Simulation summary

GaN, Sb incorporated on the Ga sublattice (Sb_Ga), charge +1, spin 1/2, about C3v symmetry, nucleus: Ga with 4 N at 1.93 to 1.96 Å, 1.96 Å from the atom with the most spin, mean of 3 alike | HSE06 hybrid DFT | nuclear quadrupole coupling constant (NQCC) of gallium-69 11.1 MHz | EFG asymmetry (V_xx − V_yy)/V_zz 0.60 | atomic spin population (Voronoi partitioning) 0.002 electrons | s-orbital spin population in the atom's PAW sphere -0.001 electrons | d-orbital spin population in the atom's PAW sphere 0.001 electrons